LDA gives Sc4N2SbTe (space group P-6m2) a density of states within about 0.2 eV of the Fermi level of 0.600 states/eV per atom.